crystal & symmetry & system & functional & remark & result \\
\hline
monoclinic zirconium dioxide & - & V(O)-La(Zr) associate, charge +2, spin 1/2, on the O site with 3 Zr at a mean 2.09 Å, about C1 symmetry, nucleus: Zr with 7 O at 2.04 to 2.62 Å, 2.62 Å from the atom with the most spin & HSE06 hybrid DFT & - & quadrupole coupling eQVzz/h of ⁹¹Zr -54.4 MHz; field-gradient asymmetry η 0.64; net spin on the atom (in its Voronoi cell) -0.004 electrons; net d spin on the atom (in its PAW sphere) -0.002 electrons \\
ordered Hf₀.₅Zr₀.₅O₂ & Pc & Ta(Hf)-Sr(Hf) associate, polar orthorhombic phase, Hf and Zr in alternate (001) planes, charge -2, spin 1/2, about C1 symmetry, nucleus: Zr with 7 O at 2.07 to 2.23 Å, 3.44 Å from the atom with the most spin & HSE06 hybrid DFT & not checked against measurements & quadrupole coupling eQVzz/h of ⁹¹Zr -23.9 MHz; field-gradient asymmetry η 0.84 \\